PBEsol ΔSCF on r2SCAN+rVV10 geometries predicts that a C atom (in C2H8NSi; bonded to 2 H, N and C) of the adsorbed product of the step O-SiH2(NEt2)* → O-SiH2(NHEt)* + CH2=CH2 (earlier: SiH2(NEt2)2 binds at O-H and loses NEt2 as HNEt2) on a-SiO$_{2}$ with OH coverage of 4.1 nm⁻² (coverage = 0.69/nm2) (remark: its lab check passed, but had no case like this; one small patch, and a learned potential made the glass; the surface is metastable, as it has a lower form; the product may have lower forms) has a C 1s core-level binding energy (CLBE, from the surface's pre-adsorption vacuum level, aligned to one measured peak) of 291.51 eV.
PBEsol ΔSCF on r2SCAN+rVV10 geometries predicts that a C atom (bonded to 3 H and C; one of 2 alike) of intact adsorbed AlMe2(OiPr) on clean m-HfO$_{2}$(-111) (coverage = 0.76/nm2) (remark: its lab check passed, but had no case like this) has a C 1s core-level binding energy (CLBE, from the surface's pre-adsorption vacuum level, aligned to one measured peak) of 289.90 eV.
HSE06 ΔSCF on r2SCAN+rVV10 geometries gives a C atom (in C9H21O3Ti; bonded to 3 H and C; one of 6 alike) of the adsorbed product of the step O-H* + Ti(OiPr)4 → O-Ti(OiPr)3* + iPrOH on ZrO$_{2}$(001) (monoclinic, hydroxylated, bridging OH at 7.5 nm⁻²) (coverage = 0.93/nm2) (remark: its lab check passed, but had no case like this; the product may have lower forms) a C 1s core-level binding energy (CLBE, from the surface's pre-adsorption vacuum level, aligned to one measured peak) of 289.73 eV.